Simulation summary

Task: estimate the LAK on r²SCAN geometries result for an In atom (bonded to 6 O; 3.69 Å from the defect) at interstitial H (charge -1; as H on metal; nearest metals Ga at 1.6 Å, Zn at 2.5 Å, Zn at 2.8 Å, Ga at 3.1 Å and Ga at 3.2 Å) in InGaZnO4 quenched into the amorphous state at 270 K ps⁻¹ (remark: such values missed their lab check, which had only other elements; a learned potential made the glass; usually not the lowest form at this charge; the sign means little, as η is near 1).
Answer: indium-115 quadrupolar coupling C_Q 162 MHz